Calculated properties

| crystal | symmetry | system | method | remark | result |
|---|---|---|---|---|---|
| Gd2O2Se | I4/mmm, no. 139 | - | PBEsol | - | magnetization M 2.80 μB per atom |
| ordered In0.25Ga0.5Al0.25Sb | Pm, no. 6 | Pb-for-In substitution, substitution level 1/4 | LAK | doubtful: the moment doesn't fit the electron count, so bands are partly filled on this k-mesh | theoretical gap between the highest occupied and lowest unoccupied levels 0.000 eV |
| (010) WVSi4 surface | Cmmm, no. 65 | thickness t = 15.6 Å | vdW-DF-cx | doubtful: it includes the strain energy of another functional's geometry | surface energy 2.71 J/m² |
| (110) zinc-blende Si0.5Ge0.5 surface | - | film thickness: 3.9 Å, termination: H | PBE0@PBE | - | CBM depth below vacuum 2.20 eV |
| RhCo2 | P-3m1 | (11-20) surface, 5.2 Å film | PBE | - | surface energy 2.20 J/m² |
| Fe2SeTe | P-6m2 | (11-20) surface, 6.0 Å film | PET-OMat-S (machine-learned potential) | - | surface energy 0.34 J/m² |
| Co2Al3 | C2/m | (100) surface, 7.4 Å film | PBE | doubtful: the cells may differ in a second way, such as a distortion that only some of them made, so their differences needn't come from the stated change | vacuum work function 3.78 eV |
| ordered InTe0.5Se0.25S0.25 | - | 2D sheet | PBE+D3(BJ) | doubtful | CBM depth below vacuum 4.13 eV |